DFT results

r2SCAN predicts that trigonal Ca10P6O24Se (space group #147) has a shear modulus of 45.3 GPa, a Young's modulus of 116 GPa, a Poisson ratio of 0.28, a density of 3.27 g/cm³, a hydrostatic bulk modulus of 87.6 GPa and a universal anisotropy index of 0.08.
r2SCAN predicts that Y3Pd3Zn8 (space group Immm) has a shear modulus of 35.8 GPa, a Young's modulus of 95.4 GPa, a Poisson ratio of 0.33, a density of 7.50 g/cm³, a hydrostatic bulk modulus of 94.2 GPa and a universal anisotropy index of 0.73.
r2SCAN gives hexagonal Sn2RhSc6 (space group #189) a shear modulus of 34.2 GPa, a Young's modulus of 89.6 GPa, a Poisson ratio of 0.31, a density of 5.02 g/cm³, a hydrostatic bulk modulus of 78.1 GPa and a universal anisotropy index of 1.1.
r2SCAN gives hexagonal GaZnTa4C2 (space group #187) a shear modulus of 115 GPa, a Young's modulus of 289 GPa, a Poisson ratio of 0.26, a density of 12.9 g/cm³, a hydrostatic bulk modulus of 201 GPa and a universal anisotropy index of 0.09.
r2SCAN predicts that orthorhombic Ti3GeO (space group #63) has a shear modulus of 86.3 GPa, a Young's modulus of 222 GPa, a Poisson ratio of 0.29, a density of 5.79 g/cm³, a hydrostatic bulk modulus of 174 GPa and a universal anisotropy index of 1.2.
r2SCAN predicts that cubic CuPt6Fe (space group #225) has a shear modulus of 84.9 GPa, a Young's modulus of 228 GPa, a Poisson ratio of 0.35, a density of 18.4 g/cm³, a hydrostatic bulk modulus of 246 GPa and a universal anisotropy index of 0.39.
r2SCAN predicts that monoclinic Cr2Tb2C3 (space group #12) has a shear modulus of 74.5 GPa, a Young's modulus of 193 GPa, a Poisson ratio of 0.29, a density of 8.01 g/cm³, a hydrostatic bulk modulus of 154 GPa and a universal anisotropy index of 0.69.
r2SCAN gives orthorhombic Zn5AuSc6 (space group #65) a shear modulus of 49.5 GPa, a Young's modulus of 125 GPa, a Poisson ratio of 0.26, a density of 5.90 g/cm³, a hydrostatic bulk modulus of 87.3 GPa and a universal anisotropy index of 1.2.
r2SCAN gives PtGe4 (space group P4/nbm) a shear modulus of 30.2 GPa, a Young's modulus of 81.2 GPa, a Poisson ratio of 0.35, a density of 9.01 g/cm³, a hydrostatic bulk modulus of 87.0 GPa and a universal anisotropy index of 1.3.
r²SCAN+U+rVV10 predicts that triclinic C6H12MnO14P2 (space group #2) has a shear modulus of 14.4 GPa, a Young's modulus of 36.0 GPa, a Poisson ratio of 0.25, a density of 2.18 g/cm³, a hydrostatic bulk modulus of 20.2 GPa and a universal anisotropy index of 3.1.
r²SCAN+U predicts that tetragonal Ir2NiO6 (space group #136) has a shear modulus of 101 GPa, a Young's modulus of 265 GPa, a Poisson ratio of 0.31, a density of 9.59 g/cm³, a hydrostatic bulk modulus of 234 GPa and a universal anisotropy index of 2.4.
r2SCAN predicts that Cs2Zn(SO4)2·6H2O Tutton's salt has a shear modulus of 9.5 GPa, a Young's modulus of 25.5 GPa, a Poisson ratio of 0.34, a density of 2.90 g/cm³, a hydrostatic bulk modulus of 26.9 GPa and a universal anisotropy index of 0.96. As measured, it has a density of 2.8753 g/cm³ (293 K).
r2SCAN predicts that hexagonal HoK3Si2O7 (space group #193) has a shear modulus of 52.2 GPa, a Young's modulus of 133 GPa, a Poisson ratio of 0.27, a density of 3.75 g/cm³, a hydrostatic bulk modulus of 98.2 GPa and a universal anisotropy index of 0.02.
r2SCAN predicts that tetragonal Cu2Pd9Ti (space group #123) has a shear modulus of 57.8 GPa, a Young's modulus of 157 GPa, a Poisson ratio of 0.36, a density of 10.9 g/cm³, a hydrostatic bulk modulus of 181 GPa and a universal anisotropy index of 1.3.
r2SCAN gives monoclinic InCoY (space group #12) a shear modulus of 35.3 GPa, a Young's modulus of 92.1 GPa, a Poisson ratio of 0.30, a density of 6.85 g/cm³, a hydrostatic bulk modulus of 78.0 GPa and a universal anisotropy index of 2.0.
r²SCAN+rVV10 gives tetragonal MoCu2Te4 (space group #121) a shear modulus of 17.9 GPa, a Young's modulus of 44.0 GPa, a Poisson ratio of 0.23, a density of 6.31 g/cm³, a hydrostatic bulk modulus of 25.1 GPa and a universal anisotropy index of 0.90.
r2SCAN gives rhombohedral Ga2Zn2Ca2Ba (space group #166) a shear modulus of 22.2 GPa, a Young's modulus of 54.6 GPa, a Poisson ratio of 0.23, a density of 4.31 g/cm³, a hydrostatic bulk modulus of 31.4 GPa and a universal anisotropy index of 0.98.
r2SCAN predicts that monoclinic TaHfN (space group #12) has a shear modulus of 140 GPa, a Young's modulus of 353 GPa, a Poisson ratio of 0.26, a density of 14.5 g/cm³, a hydrostatic bulk modulus of 244 GPa and a universal anisotropy index of 0.49.
r2SCAN predicts that ScPtCu (space group Cmcm) has a shear modulus of 48.7 GPa, a Young's modulus of 132 GPa, a Poisson ratio of 0.35, a density of 10.8 g/cm³, a hydrostatic bulk modulus of 147 GPa and a universal anisotropy index of 0.51.
r2SCAN predicts that monoclinic SnScF7 (space group #4) has a shear modulus of 38.5 GPa, a Young's modulus of 87.1 GPa, a Poisson ratio of 0.13, a density of 4.15 g/cm³, a hydrostatic bulk modulus of 37.9 GPa and a universal anisotropy index of 1.6.
r²SCAN+rVV10 gives monoclinic Sc(ClO4)2(OH)·H2O (space group #14) a shear modulus of 12.2 GPa, a Young's modulus of 30.8 GPa, a Poisson ratio of 0.26, a density of 2.53 g/cm³, a hydrostatic bulk modulus of 17.9 GPa and a universal anisotropy index of 1.5.
r²SCAN+rVV10 gives triclinic C10H22Cl2N2O4 (space group #2) a shear modulus of 4.1 GPa, a Young's modulus of 11.1 GPa, a Poisson ratio of 0.35, a density of 1.39 g/cm³, a hydrostatic bulk modulus of 11.0 GPa and a universal anisotropy index of 5.7.
r2SCAN predicts that Ca2PdZn3Ga4 (space group P-4m2) has a shear modulus of 28.1 GPa, a Young's modulus of 74.4 GPa, a Poisson ratio of 0.32, a density of 5.84 g/cm³, a hydrostatic bulk modulus of 68.4 GPa and a universal anisotropy index of 0.26.
r²SCAN+U gives monoclinic TaTiCa2O6 (space group #12) a shear modulus of 78.0 GPa, a Young's modulus of 204 GPa, a Poisson ratio of 0.31, a density of 5.62 g/cm³, a hydrostatic bulk modulus of 174 GPa and a universal anisotropy index of 0.71.